DFT results

At the RPBE level, off-center Cl on Al's site in Cu2Al3 (space group P-3m1) (Al site with multiplicity 1 and Wyckoff letter a) (remark: not checked against measurements; a lower pair with a displaced host atom isn't counted; only metastable, as the same atoms are lower as a pair) shows a relative formation energy of Cl (most stable site = 0) under extreme Cu-rich conditions, at which a native defect forms at no energy cost of 0.44 eV.